Calculated properties

| formula | space group | system | functional | remark | result |
|---|---|---|---|---|---|
| InGa5Te6 | Cm, no. 8 | - | PBE+D3(BJ) | - | hole mass (harmonic mean over directions) 0.263 m_e |
| In2SnSiO7 | Cm, no. 8 | (0 1 0) slab, 8.9 Å slab | DFT (PBEsol) | - | mean distance to the nearest neighbour 1.840 Å; distance between the film's outermost nuclei 8.255 Å; shortest distance between two atoms 1.615 Å |
| TlGaSSe | P3m1, no. 156 | sheet, number of layers: 3 | PBE+D3(BJ) | - | mean distance to the nearest neighbour 2.538 Å; height between the outermost atoms 21.20 Å; mean spacing of the layers 8.041 Å |
| HfMoN2 | P-6m2, no. 187 | - | PET-OMat-S (machine-learned potential) | - | bulk modulus 250 GPa |
| VO2(R) | - | - | DFT (PBE) | - | density of states within about 0.4 eV of the Fermi level 0.499 states/eV per atom; spin polarisation near the Fermi level 86.35 %; largest spin moment on one atom 1.025 μB |
| Ti2GaAl | Pmmm | (110) surface, 9.3 Å film | vdW-DF-cx | doubtful: it includes the strain energy of another functional's geometry | surface energy 1.99 J/m2 |
| TiNbRu4Al2 | R-3m, no. 166 | (10-10) slab, 6.2 Å slab | DFT (PBEsol) | - | density of states within about 0.2 eV of the Fermi level 0.666 states/eV per atom |
| ZrTiO4 | I-4m2, no. 119 | (1 0 0) slab, 3.9 Å slab | DFT-LDA | - | mean distance to the nearest neighbour 1.887 Å; distance between the film's outermost nuclei 3.145 Å; shortest distance between two atoms 1.777 Å |
| Sn2SiGe | Imm2, no. 44 | (1 1 0) slab, 12.4 Å thick hydrogen-passivated film | DFT (PBE) | - | electron affinity 4.07 eV |
| IrCo2Ni | P21/m, no. 11 | (1 0 0) slab, 5.1 Å slab | PET-OMat-S (machine-learned potential) | - | surface energy 2.53 J/m2 |
| vacancy-ordered double perovskite Cs2TeI6 | - | (1 1 1) slab, 6.7 Å slab | SCAN | - | electron affinity 4.11 eV |
| MoTe2 | - | neutral missing tellurium atom in a sheet, 36-atom simulation cell | DFT (PBEsol) | - | ionization potential 4.96 eV |